DFT results

We ran RPBE on the (100) facet of In2Tl2PtPd3Ba2 (Pm, No. 6) (remark: on the first side of (100), C next to Pt, O to Ba and Tl) and found that its dissociative chemisorption energy of CO2 with fragments on neighbouring sites at the RPBE level is -0.82 eV.